First-principles data

1. AsCSb2Zr4, (11-20) slab, approximately 7 Å thick: DFT-r2SCAN density of states within about 0.2 eV of the Fermi level 0.580 states/eV per atom
2. BaCuIrNi (No. 160): HISS density of states within about 0.2 eV of the Fermi level 0.248 states/eV per atom, mean Fermi velocity 6.371 10⁵ m/s
3. Mg3PdZn(001) surface (No. 12), slab thickness = 11.3 Å: r2SCAN+SOC density of states within about 0.2 eV of the Fermi level 0.417 states/eV per atom
4. B2CaIr2, (010) slab, thickness ~9 Å, Gd replacing the outermost Ca atoms: HSE12s density of states within about 0.2 eV of the Fermi level 0.261 states/eV per atom, spin polarisation near the Fermi level 2.28 %, largest spin moment on one atom 7.095 μB